When the palladium (100) surface with successive layers of MgO, NiO and MgO at a compressive strain of 2% is calculated with VASP (PBE+U), the work function is 3.59 eV, the ordering energy is 73.9 meV and the work of separation is 0.655 J/m².